First-principles data

With PET-OMat-S (machine-learned potential), we obtain for CaLaRu4P4 (Cmmm) a ΔEf of -0.98 eV per atom.
Calculations on SrCaS₄ (No. 13) with HSE yield a ΔEf of -1.47 eV per atom.
Calculations on Hf₂ZrS₂Se₄ (No. 156) with MACE-MPA-0 (machine-learned potential) (remark: doubtful: it includes the strain energy of another functional's geometry) yield a ΔEf of -1.41 eV per atom.
With HSE, we obtain for CaPdGa₂Sn (No. 107) a ΔEf of -0.64 eV per atom.
Calculations on Ga₃InNAs₃ (No. 25) with MS-PBEl (remark: doubtful: it includes the strain energy of another functional's geometry) yield a ΔEf of -0.08 eV per atom.
With MS-PBEl, we obtain for CoNiGe₂Si₂ (No. 166) a ΔEf of -0.29 eV per atom.
Calculations on WPtAu (I4mm) with HSE yield a ΔEf of 0.03 eV per atom.
With mBEEF, we obtain for TiW₂Al₂ (No. 127) a ΔEf of -0.04 eV per atom.
Calculations on Sc4Zn3Al (R-3m) with optPBE-vdW yield a ΔEf of -0.42 eV per atom.
Calculations on Lu₃ScZn₂In₂ (No. 107) with HSE yield a ΔEf of -0.44 eV per atom.
Calculations on Y₁₀PN (No. 10) with PET-OMAD-S (machine-learned potential) yield a ΔEf of -0.51 eV per atom.
With LDA, we obtain for Rb₂CaMgSb₂ (No. 115) a ΔEf of -0.80 eV per atom.
Calculations on SnPtS₂Se₂ (No. 156) with r²SCAN+rVV10 yield a ΔEf of -0.48 eV per atom.
Calculations on KRbGa2Te4 (I422) with HSE yield a ΔEf of -0.81 eV per atom.
With LAK, we obtain for SnGe2SiTe8 (P-4) (remark: doubtful: it includes the strain energy of another functional's geometry) a ΔEf of -0.01 eV per atom.
With HSE06+D3(BJ), we obtain for NaNCO (No. 63) a ΔEf of -0.20 eV per atom.
Calculations on MgHfZnGa (No. 47) with rVV10 yield a ΔEf of -0.25 eV per atom.
Calculations on TiCu2Al (P4mm) with r²SCAN yield a ΔEf of -0.22 eV per atom.
Calculations on Mg₂CdHgZnS₅ (No. 8) with GGA-PBEsol yield a ΔEf of -0.89 eV per atom.
Calculations on HfZr₂Pt₃Zn₃ (No. 38) with LDA (remark: doubtful: it includes the strain energy of another functional's geometry) yield a ΔEf of -0.81 eV per atom.
With PET-OMAD-S (machine-learned potential), we obtain for Cs₂BaMg₂S₄ (No. 12) a ΔEf of -1.52 eV per atom.
With rSCAN, we obtain for Na2H2I3Br (Fmm2) (remark: doubtful: it includes the strain energy of another functional's geometry) a ΔEf of -0.87 eV per atom.
With HSE, we obtain for MgTi₂Pd₃ (No. 123) a ΔEf of -0.65 eV per atom.
Calculations on Sn2Si3Ge3 (Pm) with LAK (remark: doubtful: it includes the strain energy of another functional's geometry) yield a ΔEf of 0.14 eV per atom.
Calculations on CoNiCd₂ (No. 123) with GGA-PBEsol yield a ΔEf of 0.22 eV per atom.
Calculations on ZrAuCu₄ (No. 191) with SevenNet-l3i5 (machine-learned potential) yield a ΔEf of -0.10 eV per atom.
With vdW-DF-C09, we obtain for Sr₄La₂AlInO₂ (No. 139) a ΔEf of -1.47 eV per atom.
With SevenNet-0 (machine-learned potential), we obtain for LaCoSi₂ (No. 63) a ΔEf of -0.76 eV per atom.
Calculations on W₂CuCS₂ (No. 156) with TM yield a ΔEf of -0.16 eV per atom.
With PET-OMat-S (machine-learned potential), we obtain for Sc₂Zr₂FeRuCo₂ (No. 107) a ΔEf of -0.38 eV per atom.
With LDA, we obtain for K₂MgZnSTe₂ (No. 8) a ΔEf of -0.99 eV per atom.
Calculations on K₄Ga₃BC₄ (No. 44) with HSE yield a ΔEf of 0.52 eV per atom.